Calculated properties

Ba5Ge3 (P4/ncc), neutral Ge vacancy (next to 1 Ge), 32-atom cell, Ba-rich; rev-vdW-DF2 (remark: doubtful: it includes the strain energy of another functional's geometry); E_form: 0.24 eV